Simulation summary

Task: estimate the r2SCAN on HSE06 geometries result for C on O's site next to Hf on Zr's site in monoclinic ZrO2 (P21/c) (charge -1, spin 1/2, on the O site with 4 Zr at a mean 2.21 Å, about C1 symmetry, nucleus: O with 2 Zr at 2.05 to 2.06 Å and 1 Hf at 2.16 Å, 2.95 Å from the atom with the most spin) (remark: this charge is never the stable one).
Answer: eQV_zz/h at the ¹⁷O nucleus -0.53 MHz and integrated spin magnetization in the atom's Voronoi volume 0.023 electrons

Q: What does DFT-HSE06 give for the N_O-F_O complex in A-type La2O3 (charge -1, spin 1/2, on the O site with 6 La at a mean 2.73 Å and the O site with 4 La at a mean 2.39 Å, about Cs symmetry, nucleus: O with 4 La at 2.32 to 2.46 Å, 2.46 Å from the atom with the most spin, mean of 2 alike) (remark: this charge is never the stable one; the defect's images may have set the spin's place; the sign means little, as η is near 1)?
A: The eQV_zz/h at the ¹⁷O nucleus is 1.04 MHz and the EFG asymmetry (V_xx − V_yy)/V_zz is 0.96.

Q: What does PBEsol on HSE06 geometries give for a vanadium dopant on a titanium site in anatase TiO2 (charge -1, spin 1, about C2v symmetry, nucleus: O with 2 Ti at 1.88 to 1.95 Å and 1 V at 1.97 Å, 1.97 Å from the atom with the most spin, mean of 2 alike) (remark: the sign means little, as η is near 1)?
A: The eQV_zz/h at the ¹⁷O nucleus is -1.49 MHz.

Task: estimate the r2SCAN on HSE06 geometries result for N on O's site next to interstitial Cu in α-Al2O3 (R-3c) (charge -1, spin 1/2, about C1 symmetry, nucleus: O with 4 Al at 1.81 to 2.08 Å and 1 Cu at 2.29 Å, 2.08 Å from the atom with the most spin) (remark: this charge is never the stable one).
Answer: eQV_zz/h at the ¹⁷O nucleus 2.34 MHz and integrated spin magnetization in the atom's Voronoi volume 0.091 electrons